According to r²SCAN, an O atom (bonded to 1 In and 2 Ga; 3.56 Å from the defect) at interstitial H (charge +1; as a hydroxyl; nearest metals Zn at 2.6 Å, Zn at 2.6 Å, Zn at 2.7 Å, In at 2.9 Å and Ga at 3.1 Å) in a-InGaZnO$_{4}$ model prepared by cooling at 270 K/ps (remark: such values missed their lab check; a learned potential made the glass) has a quadrupole coupling C_Q of ¹⁷O of 5.38 MHz and a field-gradient asymmetry η of 0.67.

According to HSE06 on r2SCAN geometries, an O atom (bonded to 2 In, 1 Ga and 1 Zn; 3.94 Å from the defect) at an O vacancy (charge 0; the missing O was bonded to 4 In; nearest metals In at 1.7 Å, In at 2.1 Å, In at 2.2 Å, In at 2.4 Å and Ga at 3.4 Å) in amorphous In-Ga-Zn-O (In:Ga:Zn = 3:1:2) (remark: such values missed their lab check; a learned potential made the glass; includes a lasting rearrangement of the glass; the sign means little, as η is near 1) has a quadrupole coupling C_Q of ¹⁷O of -3.31 MHz.